Simulation summary

[DFT-PBEsol] 6H-SiC (P63mc), +3% biaxial strain in the (0001) plane: CBM effective mass = 0.40 m_e [expt.: unstrained SiC (6H, P63mc): electron mass 0.61 m_e]
[GFN1-xTB (tight binding)] ordered Zr0.25Ti0.75O2 (C222), +1.2% biaxial strain in the (100) plane (remark: doubtful): CBM effective mass = 1.30 m_e
[rev-vdW-DF2] MgSnO2 (P4mm) (remark: doubtful): CBM effective mass = 0.53 m_e
[DFT (LDA)] ordered Sn0.5Ge0.5N (Ima2), -1.5% biaxial strain in the (001) plane: CBM effective mass = 0.26 m_e
[PBE+D3(BJ)] LiCaHSnO4 (P21): CBM effective mass = 0.46 m_e
[revPBE] ordered In0.25Sc0.25Al0.5N (P3m1): CBM effective mass = 0.29 m_e
[vdW-DF-C09] ordered W0.25Mo0.75S2 (Pmm2) (remark: doubtful): CBM effective mass = 0.70 m_e
[rev-vdW-DF2] CdSn3O4 (P4mm): CBM effective mass = 0.94 m_e
[DFT-PBE] K3AgCr2O8 (P-3m1) (remark: doubtful): CBM effective mass = 3.05 m_e
[DFT-PBEsol] Mg3Cd2O5 (I4/mmm), +1.2% biaxial strain in the (100) plane: CBM effective mass = 0.22 m_e
[optB88-vdW] HfGeTa2O8 (Pmm2): CBM effective mass = 0.78 m_e
[DFT-r2SCAN] Sr2ZrSnO6 (I4/m): CBM effective mass = 0.53 m_e
[PBE+U] BaPbHf2O6 (Pmm2): CBM effective mass = 0.90 m_e
[DFT-r2SCAN] ordered Cd2PbS1.5Se1.5 (P3m1): CBM effective mass = 0.34 m_e
[vdW-DF2] CaLa2S4 (I-42d), +1% biaxial strain in the (001) plane: CBM effective mass = 0.63 m_e
[DFT-PBEsol] BeZnS2 (P3m1) (remark: doubtful): CBM effective mass = 0.24 m_e